DFT results

HfSiO4 (I41/amd), B on Si's site next to F on O's site, charge +1, spin 1/2, about Cs symmetry, nucleus: O with 1 B at 1.43 Å and 2 Hf at 2.38 to 2.50 Å, with the most spin / r2SCAN on HSE06 geometries / eQV_zz/h at the ¹⁷O nucleus -8.24 MHz / net spin within the atom's Voronoi cell 0.635 electrons
one magnesium atom incorporated on the nickel sublattice of NiAl at 4.3 Å below the aluminum-terminated (100) face / rev-vdW-DF2 (remark: this method missed its lab check on pure metals; the clean slab may be magnetic) / Mg_Ni defect formation energy (μ_Mg from solid Mg, μ_Ni from ferromagnetic bulk Ni) 2.13 eV
reaction Al(N(CH3)2)3* → Al(N(CH3)2)2* + N(CH3)2* on Al-terminated θ-CuAl2(001) precovered with 2.2 acac per nm², 1.83 nm² cell, acac: acetylacetonate / harmonic transition-state theory on RPBE//rev-vdW-DF2 (remark: the layer has a lower arrangement that the search missed; the surface itself rearranges; the layer rearranges into a higher form than its reference, and a lower one may exist; may be too fast, as any rise to the separated fragments isn't counted) / decadic logarithm of the reactive sticking coefficient at 300 °C in the absence of blocking by the layer -33.9
p(2×2)-O/Ir(111) (0.25 ML, fcc hollow), surface Ir atom (bonded to 9 Ir, and to N of the adsorbate; 1.1 Å below the adsorbate-free surface's top heavy atom) beside reacted SiH3(NMe2) (split into C2H7NSi (on Ir and O), H (on Ir) and OH (with O from the slab, with no bond to the surface)), θ = 0.98 nm⁻² / RPBE ΔSCF on r2SCAN+rVV10 geometries (remark: its lab check passed, but had no case like this; other products may be lower) / Ir 4f7/2 BE (vs. E_F, one-point calibration to experiment) 60.75 eV / XPS chemical shift of Ir 4f7/2 from the substrate component -0.05 eV